r²SCAN ΔSCF on HSE06+D3(BJ) geometries gives a Hf atom (bonded to 8 O at 1.92 to 2.75 Å; 2.6 Å into the amorphous HfO2 from the interface) in a stack of single-layer WSe₂ with an amorphous HfO₂ overlayer (remark: atoms' shifts narrowly missed their lab check; one small model of the interface; the frozen core made Hf's shifts 21% too large in test molecules) a ΔBE(Hf 4f) vs. the amorphous HfO₂ interior mean of -0.19 eV.

r²SCAN ΔSCF predicts that a Hf atom (bonded to 7 O at 2.04 to 2.27 Å; bonded to the added O; 3.2 Å into the amorphous HfO2 from the electrode's outer plane) at interstitial O (1.5 Å into the amorphous HfO2 from the electrode's outer plane) in a stack of amorphous HfO2 between TiN(001) electrodes with 5.2 more O per nm² (remark: atoms' shifts narrowly missed their lab check; one small model of the interface; the stack has a lower, rebuilt form; includes a wider rearrangement of the stack; atoms move off their sites; the shift's zero is unsure by a few tenths of an eV; the frozen core made Hf's shifts 21% too large in test molecules) has a Hf 4f binding energy minus its average over sites 3 to 5.5 Å from the metal in amorphous HfO₂ without the defect of -0.27 eV.

HSE06 ΔSCF on r²SCAN geometries predicts that an oxygen divacancy (V(O)–V(O)) in HfZrO₄ (Pc, #7) (polar orthorhombic phase, Hf and Zr in alternate (001) planes, charge 0, on the O site with 2 Hf at 2.12 to 2.24 Å and 2 Zr at 2.15 to 2.26 Å, atom: Hf with 5 O at 2.07 to 2.18 Å, 2.1 Å from the defect) (remark: such values missed their lab check, which had only other elements; the frozen core may make Hf's shifts 10 to 20% too large) has a Hf 4f XPS chemical shift relative to the defect-free host of -0.94 eV.

r²SCAN ΔSCF on HSE06 geometries gives a Hf atom (bonded to 6 O at 1.94 to 2.58 Å; 2.3 Å from the defect's centre; 1.0 Å into the monoclinic HfO2 from the interface) at an O vacancy (charge 0; 2.6 Å into the monoclinic HfO2 from the interface) in a stack of m-HfO₂(001) on a-SiO₂ (remark: atoms' shifts narrowly missed their lab check; one small model of the interface; the frozen core made Hf's shifts 21% too large in test molecules) a Hf 4f binding energy shift with respect to the same atom without the defect of -0.45 eV.

HSE06 ΔSCF gives a Hf atom (bonded to 6 O at 1.94 to 2.49 Å; 3.0 Å from the defect's centre; 0.6 Å into the amorphous HfO2 from the interface) at an O vacancy with added 2 H (charge +4; 2.1 Å into the amorphous In2O3 from the interface) in a stack of amorphous HfO2 on amorphous In2O3 (remark: atoms' shifts narrowly missed their lab check; one small model of the interface; the passivant doesn't stay bonded at the defect; the frozen core made Hf's shifts 21% too large in test molecules) a Hf 4f BE shift (reference: mean peak position inside the amorphous HfO₂, defect absent) of 0.95 eV.

r²SCAN ΔSCF on HSE06 geometries gives a Hf atom (bonded to 7 O at 1.99 to 2.50 Å; 5.3 Å into the amorphous HfO2 from the interface) in a stack of a-HfO₂/a-InGaZnO₄ stack (remark: atoms' shifts narrowly missed their lab check; one small model of the interface; the frozen core made Hf's shifts 21% too large in test molecules) a ΔBE(Hf 4f) vs. the amorphous HfO₂ interior mean of -0.21 eV.

r²SCAN ΔSCF gives C incorporated on the O sublattice in monoclinic HfO₂ (charge -2, on the O site with 4 Hf at 2.14 to 2.25 Å, atom: Hf with 6 O at 2.08 to 2.31 Å and 1 C at 2.10 Å, 2.1 Å from the defect) (remark: such values missed their lab check, which had only other elements; the frozen core may make Hf's shifts 10 to 20% too large) a Hf 4f XPS chemical shift relative to the defect-free host of -1.48 eV, an initial-state contribution to the Hf 4f core-level shift relative to the perfect crystal of -1.14 eV and a screening contribution to the Hf 4f binding-energy shift with respect to the pristine crystal of -0.34 eV.

PBEsol ΔSCF on HSE06 geometries predicts that a Hf atom (bonded to 6 O at 2.01 to 2.40 Å; 2.3 Å from the defect's centre; 4.8 Å into the amorphous HfO2 from the interface) at an O vacancy (charge +2; 3.1 Å into the amorphous HfO2 from the interface) in a stack of a-HfO₂/a-Al₂O₃ stack (remark: atoms' shifts narrowly missed their lab check; one small model of the interface; the frozen core made Hf's shifts 21% too large in test molecules) has a Hf 4f binding energy shift with respect to the same atom without the defect of 0.58 eV, an initial-state term of ΔEB(Hf 4f) relative to the same atom in the defect-free model of 0.61 eV and a final-state relaxation contribution to the Hf 4f BE shift vs. the same atom with no defect of -0.03 eV.

PBEsol ΔSCF on HSE06 geometries gives a Hf atom (bonded to 1 H at 1.98 Å and 7 O at 2.06 to 2.26 Å; bonded to the added H; 4.0 Å into the orthorhombic Hf0.5Zr0.5O2 from the interface) at interstitial H (charge -1; 4.1 Å into the orthorhombic Hf0.5Zr0.5O2 from the interface) in a stack of o-Hf₀.₅Zr₀.₅O₂(100) on a-SiO₂ (remark: atoms' shifts narrowly missed their lab check; one small model of the interface; the alloy is an ordered stand-in; the frozen core made Hf's shifts 21% too large in test molecules) a Hf 4f binding energy shift with respect to the same atom without the defect of -0.34 eV, an initial-state term of ΔEB(Hf 4f) relative to the same atom in the defect-free model of -0.23 eV and a final-state relaxation contribution to the Hf 4f BE shift vs. the same atom with no defect of -0.11 eV.

PBEsol ΔSCF on HSE06 geometries predicts that a Hf atom (bonded to 6 O at 1.94 to 2.29 Å; 5.6 Å into the amorphous HfO2 from the interface) in a stack of HfO2 on In-terminated InAs(001) (remark: atoms' shifts narrowly missed their lab check; one small model of the interface; the frozen core made Hf's shifts 21% too large in test molecules) has a ΔBE(Hf 4f) vs. the amorphous HfO₂ interior mean of -0.33 eV, an initial-state shift ΔEB of the Hf 4f level relative to its mean in the interior of the amorphous HfO₂ of -0.42 eV and a final-state contribution to the Hf 4f core-level shift relative to the mean line inside the amorphous HfO₂ of 0.09 eV.

PBEsol ΔSCF on HSE06 geometries gives a Hf atom (bonded to 5 O at 1.93 to 2.21 Å; 0.5 Å into the amorphous SiO2 from the SiO2/HfO2 interface nearest the channel's upper face) in a stack of Al-doped HfO2/SiO2 on Si(001) (remark: atoms' shifts narrowly missed their lab check; one small model of the interface; a final state kept from drawing electrons into an empty level; the frozen core made Hf's shifts 21% too large in test molecules; includes this model's interface dipole) a ΔBE(Hf 4f) vs. the amorphous HfO₂ interior mean of -0.45 eV, an initial-state shift ΔEB of the Hf 4f level relative to its mean in the interior of the amorphous HfO₂ of -0.79 eV and a final-state contribution to the Hf 4f core-level shift relative to the mean line inside the amorphous HfO₂ of 0.34 eV.

PBEsol ΔSCF on HSE06 geometries predicts that a Hf atom (bonded to 5 O at 1.98 to 2.13 Å; 1.4 Å into the amorphous HfO2 from the interface) in a stack of a-HfO₂/a-InGa₃Zn₂O₈ stack (remark: atoms' shifts narrowly missed their lab check; one small model of the interface; the frozen core made Hf's shifts 21% too large in test molecules) has a ΔBE(Hf 4f) vs. the amorphous HfO₂ interior mean of 0.00 eV, an initial-state shift ΔEB of the Hf 4f level relative to its mean in the interior of the amorphous HfO₂ of -0.08 eV and a final-state contribution to the Hf 4f core-level shift relative to the mean line inside the amorphous HfO₂ of 0.08 eV.

PBEsol ΔSCF on r²SCAN geometries predicts that a Hf atom (bonded to 6 O at 2.02 to 2.19 Å and 1 Mo at 3.65 Å; 2.0 Å from the defect's centre; 3.1 Å into the monoclinic HfO2(010) from the electrode's outer plane) at an O vacancy (1.9 Å into the monoclinic HfO2(010) from the electrode's outer plane) in a stack of sandwich of m-phase HfO₂(010) between molybdenum (110) slabs (oxygen content raised by 5.6 atoms per nm²) (remark: atoms' shifts narrowly missed their lab check; one small model of the interface; a final state screened by an electron from the metal, up to 1 eV under the poorly screened one; the shift's zero is unsure by a few tenths of an eV; the frozen core made Hf's shifts 21% too large in test molecules) has a Hf 4f binding energy shift referenced to the average in defect-free monoclinic HfO₂(010) at 3–5.5 Å from the metal of -0.47 eV, a Hf 4f core-level shift in the initial-state approximation, referenced to the average over sites 3–5.5 Å from the metal in defect-free m-HfO₂(010) of -0.17 eV and a final-state binding-energy shift ΔE_final of Hf 4f w.r.t. the site average in pristine m-HfO₂(010) at a distance of 3 to 5.5 Å from the metal of -0.30 eV.

HSE06 ΔSCF predicts that a Hf atom (bonded to 5 O at 1.97 to 2.21 Å and 1 Sb at 3.34 Å; bonded to the added Sb; 2.4 Å into the amorphous HfO2 from the interface) at a Si dangling bond (backed by three Si) with Sb in place of the Si (charge 0; 0.3 Å into the Si from the interface) in a stack of HfO₂ film on the Si(001) substrate (remark: atoms' shifts narrowly missed their lab check; one small model of the interface; the frozen core made Hf's shifts 21% too large in test molecules) has a Hf 4f BE shift (reference: mean peak position inside the amorphous HfO₂, defect absent) of 0.06 eV.

HSE06 ΔSCF on HSE06+D3(BJ) geometries gives a Hf atom (bonded to 7 O at 2.09 to 2.32 Å; 5.5 Å into the amorphous HfO2 from the interface) in a stack of single-layer WS₂ with an amorphous HfO₂ overlayer (remark: atoms' shifts narrowly missed their lab check; one small model of the interface; the frozen core made Hf's shifts 21% too large in test molecules) a ΔBE(Hf 4f) vs. the amorphous HfO₂ interior mean of 0.33 eV.

HSE06 ΔSCF predicts that a Hf atom (bonded to 7 O at 2.03 to 2.25 Å; 2.1 Å into the amorphous HfO2 from the interface) in a stack of a-La₂O₃/a-HfO₂ stack (remark: atoms' shifts narrowly missed their lab check; one small model of the interface; the frozen core made Hf's shifts 21% too large in test molecules) has a ΔBE(Hf 4f) vs. the amorphous HfO₂ interior mean of 0.20 eV.

LAK ΔSCF on r²SCAN geometries gives a Hf atom (bonded to 7 O at 2.00 to 2.30 Å; bonded to the added O; 2.7 Å into the monoclinic HfO2(010) from the electrode's outer plane) at interstitial O (1.5 Å into the monoclinic HfO2(010) from the electrode's outer plane) in a stack of sandwich of m-phase HfO₂(010) between tungsten (110) slabs (oxygen content raised by 5.6 atoms per nm²) (remark: atoms' shifts narrowly missed their lab check; one small model of the interface; a final state screened by an electron from the metal, up to 1 eV under the poorly screened one; the shift's zero is unsure by a few tenths of an eV; the frozen core made Hf's shifts 21% too large in test molecules) a Hf 4f binding energy shift referenced to the average in defect-free monoclinic HfO₂(010) at 3–5.5 Å from the metal of -0.68 eV.